DFT results

Formula  Symmetry  Functional  Result
PdS2Cl6  No. 2  HSE06 with spin-orbit coupling  HSE06 spin-splitting energy ΔE at the CBM 0.000 meV; HSE06 band-gap energy (SOC included) 2.85 eV; valence-band-edge spin splitting calculated with HSE06 0.000 meV; linear spin-splitting coefficient at the valence band maximum (HSE06) 0.00 eV Å; linear spin-splitting coefficient at the conduction band minimum (HSE06) 0.00 eV Å; direct–fundamental bandgap difference ΔEg in HSE06 with SOC 0.01 eV
Hg2ZnTe2Se  Imm2  HSE06 with spin-orbit coupling  HSE06 spin-splitting energy ΔE at the CBM 5 meV; linear spin-splitting coefficient at the conduction band minimum (HSE06) 1.06 eV Å; HSE06 Rashba fraction of the CBM spin texture 22 %; uniaxial spin fraction at the CB edge (HSE06) 92 %; HSE06-calculated overall uniaxial share of spin polarisation at the conduction band edge 91 %; valley splitting energy at the top of the valence band with the HSE06 hybrid functional 0.000 meV
PbAl6P6Se2S24  No. 1  HSE06 with spin-orbit coupling  HSE06 spin-splitting energy ΔE at the CBM 363 meV; valley splitting energy at the top of the valence band with the HSE06 hybrid functional 0.000 meV; direct–fundamental bandgap difference ΔEg in HSE06 with SOC 0.11 eV
NaBi(CO3)2  No. 26  HSE06 with spin-orbit coupling  HSE06 spin-splitting energy ΔE at the CBM 9 meV; linear spin-splitting coefficient at the conduction band minimum (HSE06) 0.16 eV Å; HSE06 Rashba fraction of the CBM spin texture 32 %; uniaxial spin fraction at the CB edge (HSE06) 97 %; HSE06-calculated overall uniaxial share of spin polarisation at the conduction band edge 94 %; valley splitting energy at the top of the valence band with the HSE06 hybrid functional 0.000 meV
Bi2PTeI  No. 160  HSE06 with spin-orbit coupling  HSE06 spin-splitting energy ΔE at the CBM 376 meV; HSE06 band-gap energy (SOC included) 0.11 eV; valence-band-edge spin splitting calculated with HSE06 191 meV; direct–fundamental bandgap difference ΔEg in HSE06 with SOC 0.01 eV; valley splitting energy at the top of the valence band with the HSE06 hybrid functional 0.000 meV
RbPbAt3  No. 161  HSE06 with spin-orbit coupling  HSE06 spin-splitting energy ΔE at the CBM 142 meV; linear spin-splitting coefficient at the conduction band minimum (HSE06) 2.34 eV Å; HSE06 Rashba fraction of the CBM spin texture 100 %; uniaxial spin fraction at the CB edge (HSE06) 50 %; HSE06-calculated overall uniaxial share of spin polarisation at the conduction band edge 50 %; valley splitting energy at the top of the valence band with the HSE06 hybrid functional 0.000 meV
PbPoO3  No. 9  HSE06 with spin-orbit coupling  HSE06 spin-splitting energy ΔE at the CBM 1902 meV; valley splitting energy at the top of the valence band with the HSE06 hybrid functional 0.000 meV; direct–fundamental bandgap difference ΔEg in HSE06 with SOC 0.29 eV
PbSnC4N2H16I4Br2  No. 1  HSE06 with spin-orbit coupling  HSE06 spin-splitting energy ΔE at the CBM 213 meV; linear spin-splitting coefficient at the conduction band minimum (HSE06) 2.03 eV Å; HSE06 Rashba fraction of the CBM spin texture 38 %; uniaxial spin fraction at the CB edge (HSE06) 70 %; HSE06-calculated overall uniaxial share of spin polarisation at the conduction band edge 53 %; valley splitting energy at the top of the valence band with the HSE06 hybrid functional 0.000 meV
Bi5Sb3C6H12Te10Cl4  No. 1  HSE06 with spin-orbit coupling  HSE06 spin-splitting energy ΔE at the CBM 20 meV; linear spin-splitting coefficient at the conduction band minimum (HSE06) 1.03 eV Å; HSE06 Rashba fraction of the CBM spin texture 98 %; uniaxial spin fraction at the CB edge (HSE06) 55 %; HSE06-calculated overall uniaxial share of spin polarisation at the conduction band edge 51 %; valley splitting energy at the top of the valence band with the HSE06 hybrid functional 0.000 meV
PbAl6P6Te2S24  No. 1  HSE06 with spin-orbit coupling  HSE06 spin-splitting energy ΔE at the CBM 360 meV; linear spin-splitting coefficient at the conduction band minimum (HSE06) 1.35 eV Å; HSE06 Rashba fraction of the CBM spin texture 1 %; uniaxial spin fraction at the CB edge (HSE06) 59 %; HSE06-calculated overall uniaxial share of spin polarisation at the conduction band edge 59 %; valley splitting energy at the top of the valence band with the HSE06 hybrid functional 0.000 meV
Bi(CO3)F  No. 38  HSE06 with spin-orbit coupling  HSE06 spin-splitting energy ΔE at the CBM 267 meV; HSE06 band-gap energy (SOC included) 4.52 eV; valence-band-edge spin splitting calculated with HSE06 0.000 meV; linear spin-splitting coefficient at the valence band maximum (HSE06) 0.01 eV Å; direct–fundamental bandgap difference ΔEg in HSE06 with SOC 0.01 eV; valley splitting energy at the top of the valence band with the HSE06 hybrid functional 0.000 meV
K2CdPb  No. 63  HSE06 with spin-orbit coupling  HSE06 spin-splitting energy ΔE at the CBM 0.000 meV; HSE06 band-gap energy (SOC included) 0.35 eV; valence-band-edge spin splitting calculated with HSE06 0.000 meV; linear spin-splitting coefficient at the valence band maximum (HSE06) 0.00 eV Å; linear spin-splitting coefficient at the conduction band minimum (HSE06) 0.00 eV Å; direct–fundamental bandgap difference ΔEg in HSE06 with SOC 0.24 eV